DFT results

With B3LYP-D4/C-PCM with no outer waters, we obtain for [HfCl(OH)$_3$(H$_2$O)$_2$] in water (distorted octahedral singlet complex) a bond length from Hf to Cl of 2.552 Å, a shortest bond length from Hf to hydroxide of 1.995 Å, a longest bond length from Hf to hydroxide of 2.008 Å and a bond length from Hf to water of 2.333 Å.